Calculated properties

Compound	Space group	System	Functional	Remark	Calculated VBM–CBM gap [eV]
CsKNa10As4	C2/m	-	PBEsol	-	0.0
GeSSe	P21/c, monoclinic	2D form, layer number N = 1	HSE06+D3	-	3.4
FLa2NSe	C2/m, monoclinic	(010) surface plane, slab thickness = 8.1 Å	vdW-DF3-opt1	-	1.7
InNY2	Cmcm, orthorhombic	(110) surface plane, slab thickness = 10.3 Å	HISS	-	0.0
NdO4Sc	Cm, monoclinic	-	PBEsol	-	0.3
CoPdV2	P4/mmm, tetragonal	(110) surface plane, slab thickness = 5.5 Å	MS-PBEl	-	0.0
La3PuBr12	P-6	-	r²SCAN	doubtful	0.0
Ga6Ir4Y	-	thin (001)-oriented layer, thickness: approx. 9 Å, indexing: ordered cell, substitution: Ge for outermost Ga	PBEsol	-	0.0